Calculated properties

When Mn3Pt12Sn [No. 123] is calculated with DFT-r2SCAN, the electron occupation of the 3d subshell per manganese atom is 5.5, the occupied Mn 3d band centre relative to EF is -2.87 eV, the electron occupation of the 5d subshell per platinum atom is 9.0, the occupied Pt 5d band centre relative to EF is -3.43 eV, the electron occupation of the 5s subshell per tin atom is 1.4 and the occupied Sn 5s band centre relative to EF is -8.16 eV. We ran DFT-r2SCAN on beta-tin tetraborate and found that its electron occupation of the 5s subshell per tin atom is 1.8, its barycentre of the filled part of the Sn 5s band referenced to the valence band edge Ev is -3.52 eV, its electron occupation of the 5p subshell per tin atom is 0.9, its barycentre of the filled part of the Sn 5p band referenced to the valence band edge Ev is -4.02 eV, its electron occupation of the 2p subshell per boron atom is 1.1 and its barycentre of the filled part of the B 2p band referenced to the valence band edge Ev is -7.37 eV.